Simulation summary

Co₆Fe₃NiPd₅ [Cm, No. 8] was studied in EAM (force field), where its θD from the mean sound velocity equals 338.3 K.

Within HSE, O₅PbTi₂ [Pmmn, No. 59] is found to have a theoretical band-gap energy of 4.07 eV.